DFT results

[DFT (r2SCAN)] PtPd2Ni9 (space group P4/mmm, #123): D(EF) with spin-orbit interaction = 1.26 per eV per atom
[DFT (r2SCAN)] InIr2Ca8 (space group C2, #5): plasma energy = 2.13 eV, rms Fermi velocity ⟨v_F²⟩^(1/2) = 3.01 ×10⁵ m/s, bulk resistivity × electron mean free path = 35.1 ×10⁻¹⁶ Ω m², ωp,min = 1.71 eV, largest principal plasma frequency = 2.53 eV, product of resistivity and electron mean free path along the most favourable axis = 27.1 ×10⁻¹⁶ Ω m²
[r2SCAN+rVV10] PuAgBaS3 (space group Cmcm, #63): silver electric field gradient (Vzz) = -3.15 ×10²¹ V/m², quadrupole asymmetry parameter for silver = 0.84, barium electric field gradient (Vzz) = -0.62 ×10²¹ V/m², quadrupole asymmetry parameter for barium = 0.92, magnitude of the Ba quadrupole coupling constant = 3.52 MHz, max. NQR freq. (Ba) = 1.99 MHz
[DFT (r2SCAN)] Zn2Pd8Ti (space group Immm, #71): formation energy per atom = -0.45 eV per atom
[DFT (r2SCAN)] Al2Cu (space group I4/mmm, #139): shortest Cu–Al bond length = 2.61 angstrom
[r2SCAN+rVV10] KZnPuS3 (space group Cmcm): size of the spin moment per plutonium atom with spin-orbit interaction included = 4.56 Bohr magnetons, total ms (with SOC) = 4.85 μB per formula unit
[DFT (r2SCAN)] Fe4CaSb12 skutterudite, 121Sb Mössbauer effect: Sb isomer shift relative to InSb = -0.67 mm/s, quadrupole coupling eQV_zz at the Sb site = 7.90 mm/s, antimony electric field gradient (Vzz) = -18.0 ×10²¹ V/m², quadrupole asymmetry parameter for antimony = 0.42
[r2SCAN+rVV10] SnGaBa2Se5 (space group Cmc21, #36): plasma energy = 1.57 eV, rms Fermi velocity ⟨v_F²⟩^(1/2) = 2.99 ×10⁵ m/s, bulk resistivity × electron mean free path = 65.4 ×10⁻¹⁶ Ω m², ωp,min = 1.00 eV, largest principal plasma frequency = 1.96 eV, product of resistivity and electron mean free path along the most favourable axis = 52.3 ×10⁻¹⁶ Ω m²
[r2SCAN+U] MoSc3Na4O8 (space group R-3m, #166): n-type DOS effective mass = 1.9 mₑ, conduction-band effective DOS at 300 K = 6.5e+19 cm⁻³, energy separation to the next conduction band of the same spin = 0.05 eV, hole mass = 2.8 mₑ, hole DOS mass mdh = 4.1 mₑ, valence band effective density of states Nv at 300 K = 2.1e+20 cm⁻³
[DFT (r2SCAN)] LaGeSi (space group Imma, #74): atomic volume = 22.9 Å³ per atom
[DFT (r2SCAN)] FeMn3La2Si4 (space group P-4m2, #115): volume dependence of the magnetic moment, ∂ln m/∂ln V = 1.15, inverse volume compressibility = 90.3 GPa
[DFT (r2SCAN)] HfMnAs2 (space group P-3m1): plasma energy = 3.22 eV, rms Fermi velocity ⟨v_F²⟩^(1/2) = 5.28 ×10⁵ m/s, bulk resistivity × electron mean free path = 26.2 ×10⁻¹⁶ Ω m², ωp,min = 2.47 eV, largest principal plasma frequency = 3.54 eV, product of resistivity and electron mean free path along the most favourable axis = 22.5 ×10⁻¹⁶ Ω m²